crystal; space group; theory; magnetization M [μB/atom]
Sr2FeRuO6; Fm-3m; r2SCAN+U; 0.0
titanium disulphide; P3̄m1; PBE; 0.0